RbZnVO$_4$ (P6$_3$, No. 173) was studied in GGA-PBE, where its atomic volume equals 18.1 A^3/atom.
Within r²SCAN, GdThPd$_2$ (Amm2, No. 38) is found to have a density of 10.55 g cm⁻³, an energy above the lowest-energy combination of other phases of -13 meV/atom, a cohesion energy of 5.36 eV/atom and a DOS at E$_F$ of 0.72 per eV per atom.
FeO(OH)·2H2O (P21) was studied in r2SCAN+rVV10, where its max. atomic moment equals 3.63 μB, its volume magnetization μ$_{0M}$ equals 0.00 T and its energy gain of the FM state over the most stable alternative spin configuration equals -273.1 meV per magnetic atom.
PdPtS2 (Pmmm) was studied in HSE, where its calculated band-gap energy equals 0.97 eV.